Simulation summary

When a sheet of WMoS2Se2 in Pmc21 (1 layer) is calculated with rev-vdW-DF2, the hole effective mass (harmonic mean over directions) is 0.530 m_e.
When a (010)-oriented Ag₂Cr₂S₆Si surface in C2/m (15.4 Å thick film) is calculated with MS1 (remark: not the ground state), the net magnetic moment μ is 0.5 Bohr magnetons per atom.
When Sr6Te5Se in C2/m is calculated with DFT (PBEsol), the formation energy from the elements is -1.8 eV/atom.
Measurements on Cs3CoCl5 (I4/mcm) find a = 9.219, c = 14.554 Å (tetragonal). When Cs3CoCl5 in I4/mcm is calculated with DFT (r2SCAN), the a-axis length is 9.252 Å and the c-axis length is 14.53 Å.
When a neutral Zr interstitial in Zr3VC2 in P63/mmc (36-atom cell) is calculated with HISS (remark: not the ground state), the density of electronic states g(E) within roughly 0.4 eV on either side of the Fermi level is 0.343 states/eV per atom, the spin polarization ratio near the Fermi energy is -22.27 %, the net spin magnetization integrated over the cell is 15.36 μB and the highest spin magnetic moment among all atomic sites is 2.637 μB.
When Al₂CoFe₄ in R-3m is calculated with vdW-DF2, the V/N is 12 Å³/atom.
We ran hybrid DFT (HSE06) on the (010) surface of Cd3STe2 in Imm2 (13.3 Å film) and found that its specific surface energy is 0.2 J m-2.
When Al₂Co₂IrNiTi₂ in P-4m2 is calculated with DFT (r2SCAN), the computed energy band gap is 0.0 eV.